Calculated properties

- K₂LiRuF₆ [I4/mmm, tetragonal]: DFT-r2SCAN ΔE to next VB (same spin) 0.00 eV
- Cs2WBr6 [Fm-3m]: r²SCAN+U+rVV10 ΔE to next VB (same spin) 0.01 eV
- K2Ni2TeO6 [C2/m]: r²SCAN+U ΔE to next VB (same spin) 0.00 eV
- RbLiMnCl₄ [P2₁/m, monoclinic]: r²SCAN+U+rVV10 ΔE to next VB (same spin) 0.11 eV
- Li₂Co(PO₄)F [Pnma, orthorhombic]: r²SCAN+U ΔE to next VB (same spin) 0.00 eV
- FeV2O6 [P42nm]: r²SCAN+U ΔE to next VB (same spin) 0.00 eV
- AuGeTeO6 [C2/c]: DFT-r2SCAN ΔE to next VB (same spin) 0.08 eV
- Ca₂AgNi₂V₃O₁₂ [I4₁/acd, tetragonal]: r²SCAN+U ΔE to next VB (same spin) 0.00 eV
- KAlVCl6 [P-31c]: r²SCAN+U+rVV10 ΔE to next VB (same spin) 0.00 eV
- CsHgRuCl6 [P312]: r²SCAN+rVV10 ΔE to next VB (same spin) 0.06 eV
- Ce₄B₄I₅ [C2/m, monoclinic]: r²SCAN+rVV10 ΔE to next VB (same spin) 0.14 eV
- C₇H₇CoNO₆ [C2/c, monoclinic]: r²SCAN+rVV10 ΔE to next VB (same spin) 0.04 eV
- Rb₃Ce₃ZrSe₈ [R-3m, rhombohedral]: r²SCAN+rVV10 ΔE to next VB (same spin) 0.00 eV, energy offset to the valence-band maximum of the other spin channel 1.46 eV
- MnSn₃Br₆Cl₂ [C2/m, monoclinic]: r²SCAN+U+rVV10 ΔE to next VB (same spin) 0.23 eV
- RbAgOsBr6 [C2]: r²SCAN+rVV10 ΔE to next VB (same spin) 0.00 eV
- Ra₂SrRhO₆ [Fm-3m, cubic]: DFT-r2SCAN ΔE to next VB (same spin) 0.05 eV
- Fe₂PdBr₈ [C2/m, monoclinic]: r²SCAN+U+rVV10 ΔE to next VB (same spin) 0.16 eV
- Gd₆FeCl₁₀ [P-1, triclinic]: r²SCAN+rVV10 ΔE to next VB (same spin) 0.77 eV
- K2MoOCl5 [Pnma]: r²SCAN+U+rVV10 ΔE to next VB (same spin) 0.00 eV
- K₅NpO₅ [C2, monoclinic]: DFT-r2SCAN ΔE to next VB (same spin) 0.88 eV
- Na₂Bi₂PaSe₆ [C2/m, monoclinic]: r²SCAN+rVV10 ΔE to next VB (same spin) 1.38 eV, energy offset to the valence-band maximum of the other spin channel 1.38 eV
- MnF₄ [Pnma, orthorhombic]: r²SCAN+U+rVV10 ΔE to next VB (same spin) 0.00 eV
- Na2EuSiO4 [I-42m]: DFT-r2SCAN ΔE to next VB (same spin) 0.00 eV
- CsVSe₂S [P-1, triclinic]: r²SCAN+rVV10 ΔE to next VB (same spin) 0.43 eV
- Na₂Mn₃Cl₈ [R-3m, rhombohedral]: r²SCAN+U ΔE to next VB (same spin) 0.00 eV
- Tl₂CaMnCl₆ [R-3, rhombohedral]: r²SCAN+U+rVV10 ΔE to next VB (same spin) 0.00 eV
- RbNaCo2Cl8 [P1]: r²SCAN+U+rVV10 ΔE to next VB (same spin) 0.00 eV
- NiGaAlO₄ [Imma, orthorhombic]: r²SCAN+U ΔE to next VB (same spin) 0.13 eV
- SrFePuO₅ [C2/c, monoclinic]: r²SCAN+U ΔE to next VB (same spin) 0.06 eV
- K₂CoF₄ [C2/m, monoclinic]: r²SCAN+U ΔE to next VB (same spin) 0.00 eV
- RbLiMnTe₂ [I-4m2, tetragonal]: r²SCAN+rVV10 ΔE to next VB (same spin) 0.46 eV
- KHgPdCl6 [C2]: r²SCAN+rVV10 ΔE to next VB (same spin) 0.64 eV